First-principles data

MoPAs [C2/m], tellurium substituting for phosphorus, 1 in 12
functional: vdW-DF3-opt2
mean density of states in a window of roughly ±0.4 eV centred on E_F: 0.362 states/eV per atom

CaGeO₃ perovskite [Pnma], hydrogen substituting for oxygen (5-fold site), 1 in 24
functional: DFT-r2SCAN
lattice parameter along the a axis: 5.308 Å
lattice constant b: 7.507 Å
c lattice constant: 5.278 Å
doped-site bond distance d_avg, averaged over the 2 nearest neighbours: 1.911 Å
relative change in mean atomic volume: 1.534 %

Hf₄Nb₂Al₃C₃ (hafnium niobium aluminum carbide) [C2/c], neutral carbon self-interstitial, 24-atom cell, from the pure elements
functional: optB88-vdW
remark: doubtful: it includes the strain energy of another functional's geometry
formation enthalpy: 0.9 eV

Mg2GeO4 [Fddd], (001) surface, 10.8 Å film
functional: r2SCAN+D3(BJ)-ATM
surface energy: 1.3 J/m2

intermetallic NbW₅Mo₄(1 0 1) [P4/mmm], 12.4 Å film
functional: r2SCAN+SOC
surface energy: 3.8 J/m2

In₄Al₃Sb₇ (indium aluminum antimonide) [Cm]
functional: DFT-PBEsol
calculated maximum gap around the Fermi energy: 0.345 eV
calculated ε(lowest unoccupied) − ε(highest occupied): 0.345 eV

TiRuSi (titanium ruthenium silicide) [Pnma], arsenic substituting for silicon, 1 in 8
functional: mBEEF
remark: doubtful: it includes the strain energy of another functional's geometry
substitution energy: 0.0 eV

AlB2-type TiB₂ [P6/mmm], platinum substituting for titanium, 1 in 8
functional: MACE-MPA-0 (machine-learned potential)
substitution energy: 5.1 eV

Nb₃B₂ (niobium boride) [P4/mbm], manganese substituting for niobium (12-fold site), 4.17% Mn
functional: DFT-r2SCAN
lattice parameter along the a axis: 6.170 Å
c lattice constant: 3.288 Å
doped-site bond distance d_avg, averaged over the 12 nearest neighbours: 2.667 Å
relative change in mean atomic volume: -1.341 %

antiperovskite Fe₃NiN
functional: DFT-r2SCAN
B_0: 204 GPa

intermetallic BaAuZnIn(112̄0) [R3m], 9.1 Å film
functional: DFT-r2SCAN
work function Φ: 3.1 eV

Ba5As2 [C2/c]
functional: SevenNet-l3i5 (machine-learned potential)
formation energy: -0.8 eV/atom

Au7Sb3 [P-1], neutral Au vacancy (site 1 of 4), 30-atom cell
functional: MGGAC
mean density of states in a window of roughly ±0.4 eV centred on E_F: 0.364 states/eV per atom

La₂BiTe (lanthanum bismuth telluride) [R3̄m], (112̄0) facet, 6.9 Å film
functional: DFT-HSE06
calculated band-gap energy: 0.0 eV

RbK₂OsO₄ (rubidium potassium osmium oxide) [I4̄m2], (1 0 0) facet, 9.5 Å film
functional: WC
remark: doubtful: it includes the strain energy of another functional's geometry
surface energy: 0.5 J/m2

Y₅S₇ (yttrium sulfide) [C2/m], neutral sulfur self-interstitial, 36-atom cell, S-rich
functional: r2SCAN+rVV10
formation enthalpy: -0.8 eV

Ga₆Al₉AsP₁₁Sb₃ [C2]
functional: DFT-HSE06
lattice parameter along the a axis: 5.620 Å
lattice constant b: 28.09 Å
c lattice constant: 8.886 Å

intermetallic LaLu₃Ni₄Sn₂ [Amm2]
functional: PET-OMat-S (machine-learned potential)
transverse acoustic velocity v_T in polycrystalline form: 1.974 km/s
θ_D from the mean sound velocity: 243.6 K

intermetallic CaCu₄In₈ [C2/m], neutral calcium-on-indium antisite defect (10-fold site), 26-atom cell, from the pure elements
functional: DFT (LDA)
remark: doubtful: it includes the strain energy of another functional's geometry
formation enthalpy: -0.8 eV

K₂NaCrH₆ (potassium sodium chromium hydride) [Fm3̄m], (1 1 0) facet, 5.7 Å film
functional: GAM
ionisation energy: 4.0 eV

AgCu2Ga2 [P4/mbm], Pt substituting for Cu, 1 in 12
functional: vdW-DF-cx
remark: doubtful: it includes the strain energy of another functional's geometry
substitution energy: -1.2 eV

LiOH [P4/nmm]
functional: rVV10
calculated maximum gap around the Fermi energy: 3.966 eV
calculated ε(lowest unoccupied) − ε(highest occupied): 3.966 eV

rock-salt ScSe, tellurium substituting for selenium, 1 in 16
functional: PET-MAD-S 1.6 (machine-learned potential)
substitution energy: 1.3 eV

GaAl₇As₈ (gallium aluminum arsenide) [Amm2], mercury substituting for aluminum (site 4 of 4), 1 in 21
functional: rVV10
remark: doubtful: it includes the strain energy of another functional's geometry
substitution energy: 2.1 eV

Rh4P4SeS3 [R3]
functional: DFT-r2SCAN
threshold energy for strong absorption (10 per micrometer): 1.993 eV
reflectance R at λ = 589 nm: 51.26 %
n(589 nm): 5.845
optical extinction coefficient at a wavelength of 589 nm: 1.057
n(193 nm): 1.663
optical extinction coefficient at a wavelength of 193 nm: 2.209

ZrTa₄C₅ (zirconium tantalum carbide) [I4/mmm]
functional: DFT-HSE06
mean density of states in a window of roughly ±0.2 eV centred on E_F: 0.253 states/eV per atom

Gd2B3C2 [Cmmm], (010) surface, 20.5 Å film
functional: DFT-PBEsol
net spin moment: 2.0 Bohr magnetons per atom

SrMnGe [P4/nmm], (100) surface, 7.9 Å film
functional: DFT-PBEsol
net spin moment: 0.6 Bohr magnetons per atom

Nb₆CP₂(1 1 0) [C2/m], 12.7 Å film
functional: DFT-r2SCAN
work function Φ: 3.7 eV

intermetallic Ta₂W₅ [R3̄m]
functional: DFT-PBEsol
average volume per atom: 16 Å3/atom

Y3PAs2 [C2/m]
functional: DFT (LDA)
mean density of states in a window of roughly ±0.4 eV centred on E_F: 0.130 states/eV per atom

Pd8Te7Cl [P-3m1], far pair
functional: DFT-PBEsol
remark: doubtful
energy of the pair relative to the two isolated defects: 0.156 eV